Computed values

When Tl2PbICl3 (space group Cm) is calculated with DD-RSH-CAM, the calculated electronic band gap is 4.29 eV.
When Pb2S3 (space group R-3m) (lattice fixed to that of Sn2S3) is calculated with HSE, the calculated electronic band gap is 0.00 eV.